DFT results

Cl substituting for N in InN [F-43m] (1 in 16) was studied in DFT (r2SCAN) (remark: doubtful), where its energy of substitution equals 0.55 eV.

Substitutional Mo on the vanadium site in Sr3MgV2O9 [P-3m1, no. 164] (1 in 6) was studied in MS0 (remark: doubtful: it includes the strain energy of another functional's geometry), where its energy of substitution equals 1.51 eV.

Substitutional Sb on the Bi site in Ba2In2Bi2P [C2/m, no. 12] (1 in 8) was studied in DFT (r2SCAN), where its energy of substitution equals -0.09 eV.

Substitutional Cl on the B site (6-fold site) in Ru2B3 [P6_3/mmc, no. 194] (1 in 24) was studied in TM (remark: doubtful: it includes the strain energy of another functional's geometry), where its energy of substitution equals 5.85 eV.

Substitutional S on the C site (next to 2 Hf and 4 Ta) in HfTa4C5 [I4/m, no. 87] (1 in 15) was studied in DFT (PBEsol), where its energy of substitution equals 1.13 eV.

Within DFT (PBEsol), substitutional Pb on the Sn site in AuSnAs [P3m1, no. 156] (1 in 9) is found to have an energy of substitution of 0.34 eV.

Within SOGGA, C substituting for N (site 3 of 5) in InGa5N5Sb [P3m1] (1 in 15) (remark: doubtful: it includes the strain energy of another functional's geometry) is found to have an energy of substitution of 2.93 eV.

Within DFT (LDA), substitutional Nb on the Mo site (site 2 of 2) in TiMoC [R3m, no. 160] (1 in 8) (remark: doubtful: it includes the strain energy of another functional's geometry) is found to have an energy of substitution of -0.18 eV.

Substitutional Pt on the Rh site in SrRhNiGa2 [I-4m2, no. 119] (1 in 5) was studied in SOGGA (remark: doubtful: it includes the strain energy of another functional's geometry), where its energy of substitution equals -0.36 eV.

Within r2SCAN+rVV10, substitutional C on the Si site in rutile-type SiO2 (1 in 16) is found to have an energy of substitution of 9.24 eV.

Within DFT (PBEsol), substitutional Rh on the Mg site in orthorhombic MgSiN2 (1 in 8) is found to have an energy of substitution of 4.95 eV.

Substitutional Bi on the As site (next to 1 Al, 1 Ga and 2 In) in InGaAlAs3 [C2, no. 5] (1 in 18) was studied in MACE-MPA-0 (machine-learned potential), where its energy of substitution equals 1.19 eV.

Within hybrid DFT (HSE06), Te substituting for In in rock-salt InP [Fm-3m] (1 in 27) (remark: doubtful: it includes the strain energy of another functional's geometry) is found to have an energy of substitution of 0.55 eV.

Within SG4, substitutional Ge on the Bi site in Sr5Bi3 [P6_3/mcm, no. 193] (1 in 12) (remark: doubtful: it includes the strain energy of another functional's geometry) is found to have an energy of substitution of 0.96 eV.

Within SG4, substitutional Sn on the Ge site in CaLaPd4Ge2 [P-6m2, no. 187] (1 in 8) (remark: doubtful: it includes the strain energy of another functional's geometry) is found to have an energy of substitution of -0.03 eV.

Within DFT (LDA), substitutional Sn on the Si site (site 6 of 7) in Si7C3Ge4 [P1, no. 1] (1 in 14) (remark: doubtful: it includes the strain energy of another functional's geometry) is found to have an energy of substitution of 0.56 eV.

Substitutional Mn on the In site (next to 1 In and 3 S) in ordered In0.5Ga0.5S0.25Se0.75 [P3m1, no. 156] (1 in 8) was studied in rev-vdW-DF2 (remark: doubtful), where its energy of substitution equals 0.91 eV.

Within DFT (PBEsol), substitutional Ta on the Zr site in CaZrCu2 [P4/mmm, no. 123] (1 in 8) is found to have an energy of substitution of 0.97 eV.

Within DFT (r2SCAN), substitutional Ca on the Mg site in MgTiF6 [Fm-3m, no. 225] (1 in 8) is found to have an energy of substitution of -1.00 eV.

Within hybrid DFT (HSE06), substitutional Ga on the Sb site in Sc4CuC2Sb [P-6m2, no. 187] (1 in 4) is found to have an energy of substitution of 0.24 eV.

Within r2SCAN+rVV10, substitutional O on the N site in Li7AuN2 [Cmmm, no. 65] (1 in 12) is found to have an energy of substitution of -4.32 eV.

Within r2SCAN+rVV10, substitutional Mo on the Ta site in ScGe2TaO8 [I-4, no. 82] (1 in 4) (remark: doubtful: it includes the strain energy of another functional's geometry) is found to have an energy of substitution of 4.41 eV.

Within DFT (r2SCAN), Nb substituting for Sc (site 1 of 3) in Sc3Zr [C2/m] (1 in 24) is found to have an energy of substitution of 0.25 eV.

Al substituting for Sb (site 1 of 2) in Ca8BiSb5 [I-4] (1 in 10) was studied in hybrid DFT (HSE06) (remark: doubtful: it includes the strain energy of another functional's geometry), where its energy of substitution equals 1.56 eV.